Calculated properties

According to optB86b-vdW on r²SCAN geometries, vacancy-mediated silver diffusion in AlTiN₂ in I4₁/amd (ordered-alloy cell, substitutional defect at N as a complex with a N monovacancy) (remark: the same calculation in r2SCAN missed its lab check; diffusion in real samples may be far faster) has an activation energy of diffusion with equilibrium vacancies, referenced to N₂ of 6.40 eV.
According to transition-state theory on rev-vdW-DF2//r²SCAN+rVV10 (no better than guessing on published processes), the initial uptake of HfCl4 after the inhibitor pyridine (100 Pa; a full layer wherever it stays) on bare Cu(111) against ZrO₂(1̄11) (monoclinic, hydroxylated, 4.5 bridging OH per nm²) (partial pressure of the precursor: 10 Pa) (remark: this method missed its lab check on sticking probabilities; first steps on ideal surfaces, not a film's selectivity; the limits are for a further step that takes 1 s or no time; this approach missed its lab check on selectivity; uptake on Cu(111) is rough; uptake on ZrO2 may be too high) has a lower bound on log10 of the ratio of uptake rates, Cu(111) to ZrO₂, at 150 °C of -8.8, a lower bound on log10 of the ratio of uptake rates, Cu(111) to ZrO₂, at 250 °C of -10.2, a lower bound on log10 of the ratio of uptake rates, Cu(111) to ZrO₂, at 350 °C of -11.1, an upper limit of the log10 uptake-rate ratio Cu(111)/ZrO₂ at 150 °C of 0.0, an upper limit of the log10 uptake-rate ratio Cu(111)/ZrO₂ at 250 °C of 0.0 and an upper limit of the log10 uptake-rate ratio Cu(111)/ZrO₂ at 350 °C of -0.1.
At the ωB97M-V//r²SCAN+rVV10 level, (tert-butyl)(dimethylamino)dimethylsilane adsorbed on a-HfO₂ (6.7 OH/nm²) (surface cell area 1.19 nm²) (remark: not checked against measurements; one patch of a glass that a learned potential made) shows a ΔE_ads for the molecularly adsorbed state (negative = stable) of -1.23 eV.
At the rev-vdW-DF2 level, an ordered monolayer of the amine C18H39N (R-NH2 → RNH2*, R = octadecyl) on bare W(110) surface (4.72 × 10¹⁴ molecules/cm², 1 per cell) (remark: this kind of calculation missed its lab check) shows a d_SAM (top uncoated-surface atom to top adsorbate atom, excl. H) of 21.9 Å.
At the B3LYP-D4/C-PCM level, the first intermediate in the aqueous cleavage of the Ti-O bond of Ti(OH)3-OSi(OH)3 (a cluster model of a silicate of Ti) by HCl (3 further explicit waters, etchant at 1 mol/L, its parts already together, a path on which the metal first binds the new group; at this point: with the bond whole and a new group other than water on the metal) shows an interatomic distance r(Ti-O) for the bond to the departing group of 1.864 Å, a Ti-Cl bond length (entering group) of 2.356 Å and an angle between the newly formed bond and the leaving-group bond of 135 °.
At the r2SCAN meta-GGA level, the fcc Rh(111) / 4 atomic planes of fcc Ir(111) / fcc Rh(111) junction (stack read upward, imposed strain up to 0.8%, close-packed rows along a common direction, upper lead aligned with the lower) (remark: an idealized interface; a lower structure may exist) shows an interlayer distance between the lower Rh and Ir of 2.21 Å and a d_min(Rh–Ir) between the lower Rh and the Ir of 2.70 Å.
At the HSE06 on r²SCAN+rVV10 geometries level, Nb/N co-substituted polar orthorhombic ZrO₂, Nb at 12.5% of the cation sublattice and N at 6.25% of the anion sublattice (stress-free, one SQS (Zr₂₈Nb₄O₆₀N₄), homogeneous switching, polar layers become spacers and spacers become polar) shows a calculated band gap Eg (at the transition state) of 3.90 eV.
At the rev-vdW-DF2 level, a single B-for-Ti substitution 1.0 Å under the terminating Si plane of C54 TiSi₂(111) (indexed with a < b < c, B off-site after relaxation) (remark: this method missed its lab check on pure metals; the clean surface is partly reconstructed; a host atom moved far off its site) shows a substitution energy E_sub with BH₃ gas minus 3/2 H₂ as the B reservoir and solid Ti as the Ti reservoir of 1.92 eV.
According to scalar-relativistic r²SCAN, the isolated neutral He–He diatomic system (lowest electronic state found, classical scattering by the repulsive part of the potential, He striking He at rest, by laboratory energy) (remark: this method missed its lab check on noble gases' repulsion below 80 eV) has a Sn(E = 200 eV) of 30.7 eV Å² and a Sn(E = 600 eV) of 24.8 eV Å².
At the LAK + Boltzmann transport with a constant mean free path level, B2 AlOs (geometry optimized at the r²SCAN level) (remark: the same calculation in r2SCAN missed its lab check) shows an apparent carrier conc. n_Hall at 295 K (from magnitude of avg. RH) of 4.66 ×10²² cm⁻³ and a Hall-effect mobility at 295 K per nm of carrier mean free path of 2.37 cm²/(V s).
At the r²SCAN-D4//ωB97X-D3(BJ) level, the electron-impact fragmentation of ScH₂(NH₂) gas into a rearranged ScH(NH₂)⁺ cation and the atomic anion H⁻ (remark: not checked against measurements; a ground state's spin is unsure) shows a thermodynamic energy threshold E_thr at 0 K of 8.72 eV.
According to DD-PBE0 on r²SCAN geometries, an extra Cu atom in amorphous LaAlO3 (charge +1, mean over cells) (remark: not checked against measurements; a learned potential made the glass) has a migration barrier over 10 Å from the lowest-energy site of 1.76 eV.
At the r2SCAN meta-GGA level, Ga migration by the interstitial mechanism in α-quartz SiO2 in P3221 (path: the lowest for long-range travel along one line, charge +1) (remark: not checked against measurements) shows an E_mig of 0.04 eV, a migration volume ΔVm = ∂Em/∂P of 0.4 Å3, a strain derivative of the migration barrier for biaxial strain in the (001) plane (tensile positive) of -4 meV/%, a lower limit over orientations of the slope of hopping barrier versus tensile strain, uniaxial loading along [100] of -49 meV/% and an upper limit over orientations of the slope of hopping barrier versus tensile strain, uniaxial loading along [100] of 31 meV/%.
At the r²SCAN+rVV10 level, W(CO)₆ on an initially clean (111) surface of Cu₂O (adsorbed without dissociation, 0.81/nm²) (remark: the surface is metastable, as it has a lower form; a bond of the surface opens) shows a d_min(W_ads-Cu_surf) of 2.60 Å, a d_min(C_ads-Cu_surf) of 1.97 Å, a d_min(O_ads-Cu_surf) of 1.88 Å, a d_min(C_ads-O_surf) of 1.33 Å, a largest change in W–C bond distance upon adsorption of 0.290 Å and a largest change in C–O bond distance upon adsorption of 0.136 Å.
At the PBE0-D3(BJ)/SMD//B3LYP-D4 with no outer waters level, the aqueous conversion of [YF2(OH)(H2O)4] (capped octahedral, singlet) to [YF2(OH)(H2O)3] (octahedral, singlet) (balancing H2O in the liquid state) (remark: not checked against measurements) shows a ΔG° at 25 °C of -15.9 kJ mol⁻¹.
According to r2SCAN meta-GGA, a Zn atom (bonded to 4 O at 1.88 to 2.10 Å) in amorphous In-Zn oxide (In:Zn = 1:3) (defect-free, quenched sample 3) (remark: such values missed their lab check; a learned potential made the glass) has a C_Q(⁶⁷Zn) of -24.9 MHz and an electric-field-gradient (EFG) asymmetry η of 0.49.